First-principles data

HSE06 gives Si on Hf's site next to interstitial F in monoclinic HfO2 [P21/c] (remark: Si_Hf–F_i(+2) can rearrange into a lower defect; Si_Hf–F_i can rearrange into a lower defect; the host may rearrange around Si_Hf–F_i(+2)) a metastable transition level above valence band (+2/+1) of 0.49 eV and a metastable transition level below conduction band (+2/+1) of 5.20 eV.